Simulation summary

According to harmonic transition-state theory on r2SCAN+rVV10//rev-vdW-DF2, the reaction cyclo[CH2CH2CH2CHCHCH]* → chd* + H* on Si-terminated C54-TiSi2(111) (chd: 1,3-cyclohexadiene) (remark: the same calculation in rev-vdW-DF2 missed its lab check on barriers) has a lg(k_fwd/s⁻¹) at 200 °C of 3.8, a lg(k_fwd/s⁻¹) at 300 °C of 5.5, a lg(k_fwd/s⁻¹) at 400 °C of 6.7 and a log10(k_rev/s⁻¹) at 300 °C, per site at unit coverages of 9.1.
According to harmonic transition-state theory on rev-vdW-DF2, the reaction Ni(cyclo[CCHCHCHCH])(NO)* → Ni(NO)* + cyclo[CCHCHCHCH]* on Ni/Si-terminated NiSi(111) (remark: this method missed its lab check on barriers) has a lg(k_fwd/s⁻¹) at 200 °C of 1.2, a lg(k_fwd/s⁻¹) at 300 °C of 3.5, a lg(k_fwd/s⁻¹) at 400 °C of 5.1 and a log10(k_rev/s⁻¹) at 300 °C, per site at unit coverages of 1.6.
At the harmonic transition-state theory on RPBE//rev-vdW-DF2 level, CH3CH2OH* → CH3CHOH* + H* on ethylbenzene-precovered Ru(0001) (1.3 molecules/nm²) (1.59 nm² cell, PhEt: ethylbenzene) (remark: the reactant is unbound in this method, so this means little) shows a lg(k_fwd/s⁻¹) at 200 °C of 0.6, a lg(k_fwd/s⁻¹) at 300 °C of 2.7 and a lg(k_fwd/s⁻¹) at 400 °C of 4.2.
At the harmonic transition-state theory on rev-vdW-DF2 level, the reaction acac* + HCOOH* → Hacac* + HCOO* on Ni(111) (Hacac: acetylacetone (enol), acac: acetylacetonate) (remark: this method missed its lab check on barriers) shows a log₁₀(k1/s⁻¹), forward step, per site with θ = 1 for each adsorbed reactant, T = 200 °C of 12.7, a log₁₀(k1/s⁻¹), forward step, per site with θ = 1 for each adsorbed reactant, T = 300 °C of 12.6, a log₁₀(k1/s⁻¹), forward step, per site with θ = 1 for each adsorbed reactant, T = 400 °C of 12.5 and a log10(k_rev/s⁻¹) at 300 °C, per site at unit coverages of 10.9.
According to harmonic transition-state theory on RPBE//rev-vdW-DF2, the reaction AlCl2I* → AlClI* + Cl* on Al-terminated γ-TiAl(110) has a lg(k_fwd/s⁻¹) at 200 °C of 10.9, a lg(k_fwd/s⁻¹) at 300 °C of 11.2, a lg(k_fwd/s⁻¹) at 400 °C of 11.5, a log10(k_rev/s⁻¹) at 300 °C, per site at unit coverages of 11.3 and a log10 of the reaction probability per gas-surface collision at 300 °C of 0.0.
According to harmonic transition-state theory on RPBE//rev-vdW-DF2, the dissociation of adsorbed CH3CHCH2 into adsorbed CH2CHCH2 and H on the Co/Si-terminated CoSi2(110) surface has a lg(k_fwd/s⁻¹) at 200 °C of 3.1, a lg(k_fwd/s⁻¹) at 300 °C of 4.8, a lg(k_fwd/s⁻¹) at 400 °C of 6.0, a log10(k_rev/s⁻¹) at 300 °C, per site at unit coverages of 9.6 and a log10 of the reaction probability per gas-surface collision at 300 °C of -8.2.
At the harmonic transition-state theory on r2SCAN+rVV10//rev-vdW-DF2 level, the surface step H2* + F* → HF* + H* over Si-terminated Mo3Si(110) (remark: the same calculation in rev-vdW-DF2 missed its lab check on barriers) shows a log₁₀(k1/s⁻¹), forward step, per site with θ = 1 for each adsorbed reactant, T = 200 °C of -0.3, a log₁₀(k1/s⁻¹), forward step, per site with θ = 1 for each adsorbed reactant, T = 300 °C of 1.9, a log₁₀(k1/s⁻¹), forward step, per site with θ = 1 for each adsorbed reactant, T = 400 °C of 3.5 and a log10(k_rev/s⁻¹) at 300 °C, per site at unit coverages of 12.0.
According to harmonic transition-state theory on RPBE//rev-vdW-DF2, SiFCH3* → SiCH3* + F* on the Si-terminated NbSi2(10-12) surface (remark: the surface itself rearranges) has a lg(k_fwd/s⁻¹) at 200 °C of 7.5, a lg(k_fwd/s⁻¹) at 300 °C of 8.3, a lg(k_fwd/s⁻¹) at 400 °C of 9.0 and a log10(k_rev/s⁻¹) at 300 °C, per site at unit coverages of 6.1.
According to harmonic transition-state theory on r2SCAN+rVV10//rev-vdW-DF2, the H-elimination step cyclo[C(CCH3)CCHCHCH]* → cyclo[C(CCH2)CCHCHCH]* + H* on a NiAl(110) slab with Al/Ni termination (remark: the same calculation in rev-vdW-DF2 missed its lab check on barriers) has a lg(k_fwd/s⁻¹) at 200 °C of 8.1, a lg(k_fwd/s⁻¹) at 300 °C of 8.9, a lg(k_fwd/s⁻¹) at 400 °C of 9.5 and a log10(k_rev/s⁻¹) at 300 °C, per site at unit coverages of 7.4.
At the harmonic transition-state theory on RPBE//rev-vdW-DF2 level, the reaction NH3* + I* → NH2* + HI* on Si-terminated ZrSi2(021) (axes c < a < b) shows a log₁₀(k1/s⁻¹), forward step, per site with θ = 1 for each adsorbed reactant, T = 200 °C of -1.5, a log₁₀(k1/s⁻¹), forward step, per site with θ = 1 for each adsorbed reactant, T = 300 °C of 0.9, a log₁₀(k1/s⁻¹), forward step, per site with θ = 1 for each adsorbed reactant, T = 400 °C of 2.7 and a log10(k_rev/s⁻¹) at 300 °C, per site at unit coverages of 7.7.
At the harmonic transition-state theory on rev-vdW-DF2 level, the elementary step CNC(CH3)(O)NC* + * → CH3C(O)NC* + CN* on Rh(111) (remark: this method missed its lab check on barriers) shows a lg(k_fwd/s⁻¹) at 200 °C of 12.7, a lg(k_fwd/s⁻¹) at 300 °C of 12.8, a lg(k_fwd/s⁻¹) at 400 °C of 12.9 and a log10(k_rev/s⁻¹) at 300 °C, per site at unit coverages of 4.3.
At the harmonic transition-state theory on optB88-vdW//rev-vdW-DF2 level, the reaction AlCpI2* → AlCpI* + I* on Al/Co-terminated CoAl(110) (remark: the same calculation in rev-vdW-DF2 missed its lab check on barriers; a bond is so stretched that an adsorbate may be little more than its pieces; close to its periodic image, so may depend on the cell's size; the barrier may be far too high, as the path may not begin at the reactant's lowest pose; no saddle was found on the path) shows a lg(k_fwd/s⁻¹) at 200 °C of 8.1, a lg(k_fwd/s⁻¹) at 300 °C of 9.1 and a lg(k_fwd/s⁻¹) at 400 °C of 9.8.